Task: estimate the r2SCAN+U result for Rb2CoPdCl6 [R-3m].
Answer: hole mass (in the ab plane) 2.5 m_e and hole mass (along c) 1.8 m_e